Computed values

hexagonal Li3Sb (space group P63/mmc), Cd substituting for Li (9-fold site), 1 in 18; PBEsol+D3(BJ); substitutional energy 1.24 eV